DFT results

| Crystal | Case | Theory | Remark | Result |
|---|---|---|---|---|
| Pca2₁ HfO2 with an uncompensated oxygen-vacancy concentration of 3.12% of the O sublattice | Hf32O62 cell, energetically most favorable orientation of this phase when held to the polar phase's (001) plane at +2% equibiaxial strain | HSE06 on r2SCAN+rVV10 geometries | not checked against measurements | energy relative to the polar orthorhombic Pca2_1 film -7.5 meV per formula unit |
| amorphous InGaZnO_x (In/Ga/Zn molar ratio 2/3/1) | O atom (bonded to 3 In and 1 Zn; 2.95 Å from the defect) at an O vacancy holding one H (charge +1; as H on metal; the missing O was bonded to 1 In and 2 Ga; nearest metals Ga at 1.6 Å, In at 2.5 Å, Ga at 2.8 Å, Ga at 2.8 Å and In at 3.2 Å) | LAK on r2SCAN geometries | such values missed their lab check; a learned potential made the glass; includes a lasting rearrangement of the glass | ¹⁷O NMR quadrupolar coupling parameter C_Q 2.42 MHz |